{"formula": "Eu2IBr3", "sg": "P63mc", "xc": "r2SCAN+rVV10", "mean Bader charge (Eu) [e]": 1.52, "mean Bader charge (I) [e]": -0.72, "mean Bader charge (Br) [e]": -0.77}